Simulation summary

gas-phase dissociative electron attachment e⁻ + SiF2(NHMe) → SiF2⁻ + NHMe by ωB97M-V//ωB97X-D3(BJ) (remark: not checked against measurements) -> thermodynamic threshold energy at 0 K 1.89 eV
rutile TiO2 with 1 La for Ti and 1 interstitial H in 16 formula units, lowest arrangement found, stress-free, space group P1, the ideal rutile cell's axes a ≤ b by DFT (PBEsol) (remark: not checked against measurements; the rutile cell is partly reconstructed; the rutile cell can't hold a distortion that may lower it; undoped rutile TiO2 comes out much too soft; includes local shifts around the defects) -> mean Ti polar displacement ⟨u_a⟩ 0.009 Å, mean Ti polar displacement ⟨u_b⟩ 0.025 Å, mean polar off-centring of titanium along the c axis 0.047 Å
β-Si3N4(0001) surface with 6.0 NH2 and 6.0 NH groups per nm², O atom (bonded to C and Ti; accepting an H bond from N; one of 4 alike) of intact adsorbed Ti(OiPr)4, adsorbate coverage of 0.67 per nm² by r2SCAN ΔSCF on r2SCAN+rVV10 geometries (remark: not checked against measurements) -> core-level O 1s binding-energy shift (relative to O bonded to C and Ti in gaseous Ti(OiPr)4) -1.69 eV, initial-state part of the O 1s shift (relative to O bonded to C and Ti in gaseous Ti(OiPr)4) -0.79 eV, final-state (screening) part of the O 1s shift (relative to O bonded to C and Ti in gaseous Ti(OiPr)4) -0.90 eV
gas-phase reaction Ir(Me-amd)3 → Ir(Me-amd)2 + Me-amd, Me-amd: N,N'-dimethylacetamidinato by a collision-limit estimate on ωB97M-V//PBE0-D3(BJ) (remark: not checked against measurements) -> log10 of an upper bound on the high-pressure rate constant in s⁻¹ at 200 °C -9.6, log10 of an upper bound on the high-pressure rate constant in s⁻¹ at 300 °C -4.3, log10 of an upper bound on the high-pressure rate constant in s⁻¹ at 400 °C -0.7
B3 aluminium arsenide, hydrogen in an interstitial position (H_i), charge -1, C2v symmetry, local vibrational mode: the highest of 4 by DFT (r2SCAN) (remark: the cell may be too small) -> fractional contribution of the defect's hydrogen atom to the kinetic energy of the mode 0.99, tilt of the defect H atom's oscillation direction away from ⟨110⟩ 2 deg
reaction Mo((CH3)3CNH)(NH)* → Mo((CH3)3CN)(NH)* + H* on Mo/N-terminated β-Mo2N(001) by rev-vdW-DF2 (remark: this method missed its lab check; the barrier may be too low, as DFT didn't follow the whole path) -> activation barrier relative to the adsorbed reactant 0.75 eV
Si0.5Ge0.5(100)-(2×1), with one H on each dimer atom, reaction Ge-H* + SiH2Cl2 → Ge-Cl* + SiH3Cl, 1.22 nm² cell, gas at 10 Pa by transition-state theory on ωB97M-V//r2SCAN+rVV10 (remark: r2SCAN+rVV10 missed its lab check on sticking probabilities; one random arrangement of the alloy) -> common logarithm of the net per-site reaction rate in s⁻¹ at 150 °C, competition from other reactions ignored -13.9, common logarithm of the net per-site reaction rate in s⁻¹ at 250 °C, competition from other reactions ignored -11.1, common logarithm of the net per-site reaction rate in s⁻¹ at 350 °C, competition from other reactions ignored -9.2, common logarithm of the net per-site reaction rate in s⁻¹ at 450 °C, competition from other reactions ignored -7.8
the gas-phase dissociative ionization e⁻ + SiBr(NMe2)2 → SiBr(NMe2) + NMe2⁺ + 2 e⁻ by PBE0-D3(BJ)//ωB97X-D3(BJ) (remark: not checked against measurements; a ground state's spin is unsure; the ion is taken intact, though it has a lower isomer) -> thermodynamic threshold energy at 0 K 10.68 eV
gas-phase dissociation Si(OH)2(OEt)⁺ → Si(OH)2⁺ + OEt by ωB97M-V//ωB97X-D3(BJ) (remark: not checked against measurements; a structure keeps a stray imaginary mode) -> energy of dissociation at 0 K 5.48 eV
a stack of MoSe2, MoSe2 and WSe2 (bottom to top) in AbA BaB CbC stacking, sites lettered from the bottom, anions in capitals, strained to a common lattice by optB86b-vdW (remark: not checked against measurements) -> lattice constant 3.293 Å, interlayer binding energy E_b per interface 25.14 meV Å⁻², electrostatic potential jump from the vacuum below to the vacuum above 91.7 mV, 2D polarization P_z (+z upward, normal to the layers) 0.812 pC/m
bulk CaF2 (space group Fm-3m), etch reaction CaF2(s) + 2 NH3(g) → CaF2(NH3)2(g) by ωB97M-V//r2SCAN+rVV10 (remark: only r2SCAN+rVV10 has a lab check's verdict) -> ΔE_rxn per atom removed (overall reaction) 2.75 eV
amorphous InGaZnO_x (In/Ga/Zn molar ratio 2/1/3), O atom (bonded to 1 Ga and 2 Zn; to 1 Ga and 3 Zn without the defect; 3.01 Å from the defect) at an O vacancy (charge +2; the missing O was bonded to 2 In, 1 Ga and 1 Zn; nearest metals In at 2.4 Å, In at 2.5 Å, Zn at 2.6 Å, Ga at 2.8 Å and Zn at 2.9 Å) by DFT (r2SCAN) (remark: not checked against measurements; a learned potential made the glass; without the cell's charged background, about 0.2 eV higher per unit of positive charge; with the core hole its sign may differ) -> O 1s binding energy shift without final-state effects, relative to the O average in the defect-free film -0.36 eV, initial-state O 1s core-level binding energy shift relative to the same atom in the defect-free structure -0.14 eV
Gd- and Nb-codoped o-ZrO2 (Pca2₁), Gd at 6.25% and Nb at 6.25% of the cation sublattice, no applied stress, one quasirandom Zr28Gd2Nb2O64 supercell, single-domain homogeneous reversal by way of the T phase (P4_2/nmc) by DFT (PBEsol) (remark: the same calculation in r2SCAN+rVV10 missed its lab check; real films switch at far lower fields) -> intrinsic coercive field from max. dE/dP along the path, forward switching 8.6 MV/cm, intrinsic coercive field from max. dE/dP along the path, backward switching 9.0 MV/cm
Si(100)-(2×1), with one OH and one H on each dimer, and every OH on the same side of the row, O atom (in O3Ru; bonded to Ru, and to Si of the surface; accepting an H bond from O) of reacted RuO4 (split into O2Ru (on Si) and 2 × O (on Si)), coverage 0.85 per nm² by r2SCAN ΔSCF on r2SCAN+rVV10 geometries (remark: not checked against measurements; other products may be lower) -> O 1s binding-energy shift excluding final-state relaxation, relative to O bound to Ru in gaseous RuO4 -3.19 eV
bare monoclinic ZrO2(-111), ordered monolayer of the phosphonic acid C12H27O3P (R-PO(OH)2 → RPO3H* + H*, R = dodecyl, H* on a surface anion), 2.25 molecules per nm², 1 per cell by rev-vdW-DF2 (remark: this kind of calculation missed its lab check; such changes were mostly too negative; protons moved, so the layer isn't quite the equation's product) -> coating-induced vacuum level shift without band bending -1.05 eV
the gas-phase reaction MoCl(OH)4 → Mo(OH)4 + Cl by a collision-limit estimate on ωB97M(2)//PBE0-D3(BJ) (remark: not checked against measurements) -> log10 of an upper bound on the high-pressure rate constant in s⁻¹ at 200 °C -18.2, log10 of an upper bound on the high-pressure rate constant in s⁻¹ at 300 °C -12.0, log10 of an upper bound on the high-pressure rate constant in s⁻¹ at 400 °C -7.6